r2SCAN meta-GGA run on monoclinic Rb3Ca2VW2O12 (No. 15) finished: magnetic moment per atom = 0.00 Bohr magnetons per atom
r2SCAN meta-GGA run on monoclinic LiCaCuSiS4 (No. 7) finished: magnetic moment per atom = 0.00 Bohr magnetons per atom
r2SCAN meta-GGA run on trigonal ZrNbB2S (No. 156) finished: magnetic moment per atom = 0.00 Bohr magnetons per atom
r2SCAN meta-GGA run on PbMoO4 (P21/c) finished: magnetic moment per atom = 0.00 Bohr magnetons per atom
r2SCAN+rVV10 run on trigonal Ga2SbTe (No. 164) finished: magnetic moment per atom = 0.00 Bohr magnetons per atom
HSE06+D3 run on orthorhombic lithium silver hydride Li3AgH4 (No. 31) finished: magnetic moment per atom = 0.00 Bohr magnetons per atom
r2SCAN meta-GGA run on tetragonal Ca-Ni-Sn compound CaNiSn3 (No. 107) finished: magnetic moment per atom = 0.00 Bohr magnetons per atom
r2SCAN+rVV10 run on K3NaSn4O6 (R3) finished: magnetic moment per atom = 0.00 Bohr magnetons per atom
r2SCAN+rVV10 run on BaSnN2 (R-3m) finished: magnetic moment per atom = 0.00 Bohr magnetons per atom
r2SCAN meta-GGA run on Pt2Te (P63/mmc) finished: magnetic moment per atom = 0.00 Bohr magnetons per atom
r2SCANh run on rhombohedral nickel titanium oxide Ni5Ti3O12 (No. 146) (remark: the magnetic order is undecided) finished: magnetic moment per atom = 0.20 Bohr magnetons per atom
r2SCAN meta-GGA run on monoclinic lutetium sulfide LuS2 (No. 12) finished: magnetic moment per atom = 0.00 Bohr magnetons per atom
DFT-LDA run on cubic strontium molybdenum oxide SrMoO3 (No. 221) finished: magnetic moment per atom = 0.00 Bohr magnetons per atom
r2SCAN meta-GGA run on hexagonal hafnium zirconium aluminum carbide Hf2Zr2Al3C6 (No. 194) finished: magnetic moment per atom = 0.00 Bohr magnetons per atom
DFT (PBEsol) run on tetragonal barium platinum boride BaPt2B2 (No. 139) finished: magnetic moment per atom = 0.00 Bohr magnetons per atom
r2SCAN+rVV10 run on cubic thulium iridium telluride TmIrTe (No. 216) (remark: 4f moments left out) finished: magnetic moment per atom = 0.00 Bohr magnetons per atom